We ran r²SCAN on NiPtZn₃Sn₂ in P6₃/mmc and found that its imaginary dielectric function ε_2 (interband only) at 0.5 eV is 54, its imaginary dielectric function ε_2 (interband only) at 0.75 eV is 23, its imaginary dielectric function ε_2 (interband only) at 1 eV is 13, its imaginary dielectric function ε_2 (interband only) at 1.25 eV is 16, its imaginary dielectric function ε_2 (interband only) at 1.5 eV is 25 and its imaginary dielectric function ε_2 (interband only) at 2 eV is 19.